DFT results

## (2×2)-O_hcp/Ru(0001) at θ_O = 0.25, Hf atom (bonded to 4 I, and to O and 2 Ru of the surface) of intact adsorbed HfI4, coverage 0.99 per nm²
PBEsol ΔSCF on r2SCAN+rVV10 geometries results
remark: not checked against measurements; partly dissociated, with a bond stretched by over 18%; a bond of the surface opens; less sure for a transition metal in a compound
Hf 4f7/2 binding energy shift relative to Hf bonded to 4 I in gas-phase HfI4, with the work function of the adsorbate-free surface added: -2.31 eV

## zinc-blende BAs, Si incorporated on the As sublattice (SiAs), charge -1, no free-carrier scattering, 1e20 defects/cm³
PBEsol (partly with r2SCAN force constants) + T-matrix and Boltzmann transport results
remark: the same calculation in r2SCAN missed its lab check on dopants that give free carriers
avg. phonon-defect scattering rate (ΔIFC only, f = 1.5 THz): 0.0029 ns⁻¹
avg. phonon-defect scattering rate (ΔIFC only, f = 2 THz): 0.011 ns⁻¹
avg. phonon-defect scattering rate (ΔIFC only, f = 3 THz): 0.096 ns⁻¹
avg. phonon-defect scattering rate (ΔIFC only, f = 4 THz): 1.3 ns⁻¹
avg. phonon-defect scattering rate (ΔIFC only, f = 6 THz): 2.8 ns⁻¹
avg. phonon-defect scattering rate (ΔIFC only, f = 8 THz): 4.2 ns⁻¹

## Rh(acac)(CO)2 adsorbed on Rh(111) precovered with 10.2 H per nm², 1.57 nm² cell, acac: acetylacetonate
rev-vdW-DF2 results
remark: this method missed its lab check on clean surfaces
adsorption energy (negative values indicate binding): -2.91 eV
E_ads − E_ads(clean surface), positive if weaker: 0.36 eV

## bare buckled-dimer Si(100)-p(2×2) surface, band of the C-H stretch of CH2 bonded to C and N (the higher in wavenumber of 2 such; 2 modes per cell) at the reacting site after the step Hf(NEtMe)4 → Hf(NEtMe)3* + NEtMe*, 1.2 nm² cell
DFT-PBEsol results
remark: not checked against measurements; the product may have lower forms; rough, from few k-points
infrared intensity per cell, sum of the two in-plane polarizations: 15 km/mol

## the gas-phase reaction Co(MeCp)(CO)2 + NH3 → Co(NH2)(CO)2 + MeCpH
CCSD(T)//PBE0-D3(BJ) results
remark: not checked against measurements; a ground state's spin is unsure; a large T1 diagnostic
enthalpy of reaction at 298 K: 247.7 kJ/mol

## CCCC/Mo3Si(110) (Si-terminated)
rev-vdW-DF2 results
minimum bond length from adsorbed-species carbon to surface molybdenum: 2.03 Å
minimum bond length from adsorbed-species carbon to surface silicon: 1.80 Å
d_max(C-C) within the adsorbate: 1.47 Å

## the gas-phase reaction La(iBu)Cl2 → LaCl2 + iBu
a collision-limit estimate on ωB97M(2)//PBE0-D3(BJ) results
remark: not checked against measurements
log₁₀ of the upper-bound high-pressure-limit rate coefficient in s⁻¹ at 200 °C: -11.5
log₁₀ of the upper-bound high-pressure-limit rate coefficient in s⁻¹ at 300 °C: -6.0
log₁₀ of the upper-bound high-pressure-limit rate coefficient in s⁻¹ at 400 °C: -2.2

## H2S on bare germanium(111), (2×2) with adatoms and rest atoms, coverage 0.60 per nm², reacted: split into SH (on Ge) and H (on Ge), 1 S-H bond opened
HSE06-D3//r2SCAN+rVV10 results
remark: the same calculation in r2SCAN+rVV10 missed its lab check; other products may be lower
adsorption energy of the reacted state relative to the gas-phase molecule (negative if exothermic): -1.93 eV

## CaNiGeH (space group P4/nmm), r2SCAN structure
DFT (r2SCAN) results
ρ₀λ product along a (constant mean free path approximation): 10.7 ×10⁻¹⁶ Ω m²
ρλ along the c axis at constant λ: 166 ×10⁻¹⁶ Ω m²
resistivity-mean free path product ρλ in the constant-λ approximation (from the orientationally averaged conductivity): 15.5 ×10⁻¹⁶ Ω m²

## tetragonal ZrO2 in P42/nmc with Al at 6.25% and Y at 6.25% of the cation sites and O vacancies at 3.12% of the O sites for charge neutrality, stress-free, one quasi-random Zr28Al2Y2O62 cell
DFT (LDA) results
remark: not checked against measurements
mean electronic dielectric constant: 5.35

## Zr-substituted wurtzite GaN (cation-site fraction 6.25%) with compensating cation vacancies (cation-site fraction 2.08%), stress-free, one quasi-random Ga44Zr3N48 cell, single domain
r2SCAN+rVV10 results
remark: this method missed its lab check
piezoelectric tensor component d33: 3.7 pm/V
piezoelectric tensor component d31: -1.7 pm/V
piezoelectric tensor component d15: -3.7 pm/V
d33,f (clamped film, along c): 2.70 pm/V

## reaction Ir(EtCp)(cod)(g) + 81/4 O2(g) → Ir(s) + 15 CO2(g) + 21/2 H2O(g), cod: 1,5-cyclooctadiene
r2SCAN+rVV10//rev-vdW-DF2 results
remark: this method missed its lab check, putting depositions too far uphill
ZPE-uncorrected reaction energy (electronic energies only): -83.01 eV
free energy change of the reaction at 200 °C, 1 bar of each gas: -85.35 eV
free energy change of the reaction at 300 °C, 1 bar of each gas: -85.93 eV
free energy change of the reaction at 400 °C, 1 bar of each gas: -86.52 eV

## atomic O adsorbed on α-cristobalite SiO2(101) with 4.9 single silanols per nm², coverage 0.61 per nm²
r2SCAN+rVV10 results
remark: at best metastable, as a reacted form is lower in r2SCAN+rVV10; a bond of the surface opens
min. d(O–Si), adsorbate O to surface Si: 1.66 Å
shortest O(ads)–O(surf) bond: 1.49 Å

## amorphous InGaZnO4, Zn atom (bonded to 5 O; 3.62 Å from the defect) at interstitial H (charge +1; as a hydroxyl; nearest metals Ga at 2.4 Å, Ga at 2.5 Å, In at 2.5 Å, In at 2.6 Å and Zn at 3.3 Å)
LAK on r2SCAN geometries results
remark: such values missed their lab check; a learned potential made the glass
QCC C_Q for Zn-67: -18.7 MHz

## interstitial N in a stack of amorphous HfO2 and amorphous SiO2 between TiN(001) electrodes with 1.7 more O per nm², 2.1 Å from the electrode's outer plane at interface 1 (with the amorphous HfO2), 8.6×10¹³ per cm²
LAK results
remark: one site in one model; the defect moves or rebonds away from this site
Bader electron transfer from the defect to the electrode: -1.34
QTAIM atomic charge of N: -1.67 e

## monoclinic HfO2, P incorporated on the O sublattice (PO), on the O site with 3 Hf neighbours at a mean 2.08 Å, net spin 0 μB at charge +3 and 1 μB at charge +2, in a metastable form at charge +3
hybrid DFT (HSE06) results
remark: it has rearranged away from the named sites; one charge is never the lowest (negative U); such values missed their lab check
relaxation energy in charge state +3, from the equilibrium geometry of charge state +2: 2.12 eV
relaxation energy in charge state +2, from the equilibrium geometry of charge state +3: 1.45 eV